First-principles data

[ωB97M-V//ωB97X-D3(BJ)] gas-phase dissociative electron attachment e⁻ + LaCl3(PMe3) → LaCl2(PMe3)⁻ + Cl (remark: not checked against measurements; a ground state's spin is unsure): thermochemical threshold energy at 0 K = 5.08 eV
[HSE] As on Ga's site near the interface of Al2O3 on In0.5Ga0.5As(110), 5.0 Å into the In0.5Ga0.5As from interface 2, the lower (110) face of In0.5Ga0.5As against Al2O3, at a site bonded to 4 As, Fermi level at the VBM of In0.5Ga0.5As, against grey As and α-Ga (remark: one site in one model; a hybrid's energy for a metal is a doubtful reference; not checked against measurements): formation energy (charge +2) = 1.73 eV, formation energy (charge +1) = 1.84 eV, formation energy (charge 0) = 2.25 eV
[PBEsol on HSE06 geometries] hexagonal lanthanum oxide [P3̄m1, #164], Al–Zr complex (AlLa–ZrLa), charge 0, spin 1/2, about Cs symmetry, nucleus: O with 1 Al at 1.84 Å, 1 Zr at 2.20 Å and 2 La at 2.49 Å, 2.2 Å from the atom with the most spin (remark: this charge is never the stable one): isotropic ¹⁷O hyperfine coupling a = -7.67 MHz, axial ¹⁷O hyperfine coupling b (A∥ = a + 2b) = -1.09 MHz, quadrupole coupling eQVzz/h of ¹⁷O = -0.97 MHz, net spin on the atom (in its Voronoi cell) = 0.018 electrons
[r²SCAN+rVV10 on rescaled rev-vdW-DF2 geometries] subsurface interstitial H under the Si-terminated ZrSi2(021) surface, axes c < a < b, 1.6 H atoms/nm², most stable site up to 2.58 Å deep (remark: the same calculation in rev-vdW-DF2 missed its lab check on pure metals): absorption energy (H taken from gaseous ½ H2, negative if exothermic) = 0.36 eV, energy relative to H on the surface = 0.93 eV
[rev-vdW-DF2] GaN(10-10), with one NH2 on each top Ga and one H on each top N, band of the N-H stretch of weakly hydrogen-bonded NH bonded to three Ga (one mode per cell) at the reacting site before the step N-H* + SiMe3(NMe2) → N-SiMe3* + HNMe2, 1.0 nm² cell: harmonic wavenumber = 3214 cm-1
[HSE] Si dangling bond back-bonded to two Si and one O near the HfSiO₄/Si(001) interface, 0.7 Å into the Si from interface 1, the upper (001) face of Si against HfSiO4, total charge 0, reaction: Si-H + H′2 → Si-H′ + HH′ (remark: one path at one site in one model; this method missed its lab check): energy of the initial state relative to the neutral passivated site alone and H2 in the gas = 0.27 eV, energy of the transition state relative to the neutral passivated site alone and H2 in the gas = 2.34 eV
[DD-PBE0 on HSE06 geometries] tetragonal ZrSiO₄ (zirconium silicate) [I4₁/amd, #141], Al–N complex (AlSi–NO), charge +3, spin 1/2, about C1 symmetry, nucleus: Zr with 8 O at 2.08 to 2.65 Å, 3.44 Å from the atom with the most spin (remark: the isotropic part is numerically unsure by about 3 MHz; the isotropic part lacks core polarization): isotropic ⁹¹Zr hyperfine coupling a = -3.79 MHz
[r²SCAN] In-Zn-O in the amorphous phase (In:Zn at. ratio 1:5), O atom (bonded to 4 Zn; 3.12 Å from the defect) at an O vacancy holding one H (charge +1; as H on metal; the missing O was bonded to 2 In and 2 Zn; nearest metals Zn at 2.0 Å, In at 2.2 Å, Zn at 2.3 Å, In at 2.4 Å and In at 2.8 Å) (remark: not checked against measurements; a learned potential made the glass; without the cell's charged background, about 0.2 eV higher per unit of positive charge; with the core hole its sign may differ): initial-state O 1s binding-energy shift (relative to its element's mean in the defect-free film) = -0.38 eV, initial-state O 1s binding-energy shift (relative to the same atom without the defect) = 0.12 eV
[rev-vdW-DF2] Ir(acac)3 adsorbed on Ir(211) precovered with 5.5 NH per nm², 1.82 nm² cell, acac: acetylacetonate (remark: this method missed its lab check on clean surfaces; the layer rearranges into a higher form than its reference, and a lower one may exist; the search may have missed a lower arrangement of the layer): adsorption energy (negative if bound) = -1.30 eV, change in adsorption energy from the clean surface (positive if weaker) = 1.93 eV
[DD-r²SCAN] zinc-blende SiGe [F-43m], P on Ge's site next to a vacancy of Ge, an ordered alloy, net spin 0 μB at charge +1 and 1 μB at charge 0, in a metastable form at charge 0 (remark: the same atoms are lower as another defect): mass-weighted displacement ΔQ between the charge states (+1/0) = 4.00 amu^½ Å, largest displacement of an atom between the charge states (+1/0) = 0.28 Å
[rev-vdW-DF2] reaction RhCp(CO)2(g) + 11/8 O2(g) → Rh(s) + 3/4 CpH(g) + 5/4 CO2(g) + 2 CO(g) + 1/4 H2O(g) (remark: this method missed its lab check, putting depositions too far uphill): electronic reaction energy = -4.34 eV, reaction free energy with each gas at 1 bar (200 °C) = -5.64 eV, reaction free energy with each gas at 1 bar (300 °C) = -5.89 eV, reaction free energy with each gas at 1 bar (400 °C) = -6.14 eV
[r²SCAN] amorphous In-Ga-Zn oxide (In:Ga:Zn = 4:1:1), O atom (bonded to 3 In and 1 Zn; 2.51 Å from the defect) at an O vacancy with one H 2.9 Å away (charge -1; as H on metal; the missing O was bonded to 3 In and 1 Zn; the metals nearest to the vacant site are In at 1.9 Å, In at 2.1 Å, Zn at 2.2 Å, In at 2.2 Å and In at 3.6 Å) (remark: such values missed their lab check; a learned potential made the glass; it may ionize in a larger cell; metals trap two of the electrons, and in HSE06 such forms are almost never as stable as charge +1): quadrupole coupling C_Q of ¹⁷O = 4.73 MHz, field-gradient asymmetry η = 0.57
[transition-state theory on RPBE with r²SCAN+rVV10's prefactor] a single Os adatom on bare TiN(100) (remark: the same calculation in r2SCAN+rVV10 missed its lab check on barriers; the program warned about an electronic state): rate per path of hopping in the easiest direction (25 °C) = 0.34 s⁻¹, rate per path of hopping in the easiest direction (100 °C) = 120 s⁻¹, rate per path of hopping in the easiest direction (250 °C) = 97000 s⁻¹, rate per path of hopping in the easiest direction (400 °C) = 4e+06 s⁻¹
[rev-vdW-DF2] dissociation of adsorbed SiHCl₃ into SiHCl₂* and Cl* on Si-terminated MoSi₂(112) (tetragonal phase) bearing 8.1 CO per nm², periodic surface cell of 1.24 square nanometres (remark: this method missed its lab check on clean surfaces' barriers; the layer has a lower arrangement that the search missed; the barrier may be too high, as the path starts above the reactants' lowest state; the surface itself rearranges; counts from the reactant's rearranged layer; the top may be too high, as its layer is in a higher form than the reactant's; may include a further rebuilding of the surface; a lower path, on which other bonds change too, may exist): energy of the transition state relative to the gas-phase reactant = 1.21 eV
[r²SCAN] interstitial B at the Σ5 (310)[001] symmetric tilt grain boundary in CsCl-type NiAl, one B atom per 0.52 nm² of boundary, pulled along its normal at 0 K with the lateral lattice held, 112-site bicrystal 5.7 Å across at its narrowest with boundaries 13 Å apart, strain counted from the clean bicrystal's length, tension positive (remark: not fully relaxed): normal stress (at 18.75% strain) = 16.1 GPa, normal stress (at 19.5% strain) = 16.4 GPa, normal stress (at 21% strain) = 15.9 GPa
[r²SCAN+rVV10] short-circuited Zr(0001)/wurtzite Zn₀.₆₇Mg₀.₃₃O(0001)/Zr(0001) capacitor, monodomain film with 8 cation planes, chemically ordered with the minority cation in zigzag chains, lattice mismatch taken up by straining the hcp Zr (remark: not checked against measurements): lower principal strain of the electrode to fit the film (positive if tensile) = 0.1 %, higher principal strain of the electrode to fit the film (positive if tensile) = 0.1 %
[GGA-PBEsol] NH₂/H-terminated AlN(101̄0) (one NH₂ on each surface Al, one H on each surface N), band of the N-C stretch of CH3 bonded to N (mixed with the N-C stretch of CH2 bonded to C and N; C-C stretch of CH3 bonded to C; the highest in wavenumber of 3 such; one mode per cell) at the reacting site after the step N-H* + Hf(NEtMe)4 → N-Hf(NEtMe)3* + HNEtMe, slab model with a cell area of 0.9 nm² (remark: not checked against measurements; the product may have lower forms): infrared intensity (per cell, field normal to the surface) = 1.9 km/mol
[PBEsol ΔSCF on r²SCAN+rVV10 geometries] bare C54-TiSi2(001), Ta atom (bonded to 5 N) of intact adsorbed Ta(NMe2)5, coverage 0.64 per nm² (remark: not checked against measurements; the thin slab distorts; the surface is metastable, as it has a lower form; at best metastable, as a reacted form is lower; a charge-transfer final state, so the main line may lie higher; less sure for a transition metal in a compound): core-level Ta 4f7/2 binding-energy shift (relative to Ta bonded to 5 N in gaseous Ta(NMe2)5, after adding the adsorbate-free surface's work function) = -0.58 eV
[DD-PBE0 on HSE06 geometries] alpha-Al2O3 [R-3c], C on Al's site next to Ca on Al's site, charge +1, spin 1/2, about C1 symmetry, nucleus: Al with 6 O at 1.80 to 2.00 Å, 1.8 Å from the atom with the most spin (remark: a lower, rearranged state exists): quadrupole coupling eQVzz/h of ²⁷Al = -5.77 MHz, net spin on the atom (in its Voronoi cell) = -0.003 electrons
[r²SCAN with half a core hole] amorphous In-Zn oxide (In:Zn = 2:1), O atom (of a hydroxyl; neighbours In at 2.13 Å (which has 5 O), Zn at 2.25 Å (4 O), In at 2.28 Å (6 O); H at 1.018 Å; 1.02 Å from the defect) at interstitial H (charge +1; as a hydroxyl; nearest metals In at 2.5 Å, In at 2.6 Å, Zn at 2.7 Å, In at 2.8 Å and Zn at 2.9 Å) (remark: such values missed their lab check; a learned potential made the glass): shift of the onset of the O K-edge absorption (relative to the same atom without the defect) = 1.98 eV, shift of the centroid of the O K-edge absorption (relative to the same atom without the defect) = 1.70 eV
[r²SCAN+rVV10] O-precovered Ru(0001) (0.25 ML, hcp sites, 2×2), C atom (bonded to 3 H and Pt; C-Pt 2.12 Å) of intact adsorbed Pt(MeCp)Me3, at a coverage of 0.99/nm² (remark: partly dissociated, with a bond stretched by over 18%): bond length C-H = 1.09 Å, height above the adsorbate-free surface's top heavy atom = 3.1 Å
[r²SCAN with half a core hole] amorphous In-Ga-Zn oxide (In:Ga:Zn = 2:1:1), O atom (neighbours Ga at 1.81 Å (which has 4 O), Zn at 1.95 Å (4 O), In at 2.04 Å (5 O)), defect-free, quenched sample 5, 1 eV broadening, energy scale calibrated to ZnO's measured peak (remark: such values missed their lab check; a learned potential made the glass): onset of the O K-edge absorption (where the cross-section reaches 0.25 Mb) = 531.64 eV, centroid of the O K-edge absorption (over 528 to 548 eV) = 539.16 eV, peak energy of the O K-edge absorption (1st of 4 peaks) = 534.0 eV, peak energy of the O K-edge absorption (2nd of 4 peaks) = 536.5 eV, peak energy of the O K-edge absorption (3rd of 4 peaks) = 539.1 eV, peak energy of the O K-edge absorption (4th of 4 peaks) = 542.3 eV
[LAK ΔSCF on r²SCAN geometries] In-Ga-O in the amorphous phase (In:Ga at. ratio 3:1), O atom (neighbours Ga at 1.90 Å (which has 5 O), In at 2.06 Å (5 O), In at 2.12 Å (6 O); 2.75 Å from the defect) at interstitial H (charge -1; as H on metal; nearest metals In at 1.8 Å, In at 2.0 Å, Ga at 2.9 Å, In at 3.1 Å and In at 3.3 Å) (remark: not checked against measurements; a learned potential made the glass; usually not the lowest form at this charge; without the cell's charged background, about 0.2 eV higher per unit of positive charge): core-level O 1s binding-energy shift (relative to its element's mean in the defect-free film) = 0.07 eV
[RPBE//r²SCAN+rVV10] (0001̄) face of 4H-SiC with one fluorine atom bonded to every surface carbon atom, etch step (*Si)3CF + HF(g) → (*Si)2CHF + *SiF (HF breaking the C-Si back bond), lateral cell size: 0.98 nm² (remark: not checked against measurements; on the hexagonally stacked one of this polytype's two terraces; other bonds change too): reaction energy (from the separated reactants to the product) = 2.84 eV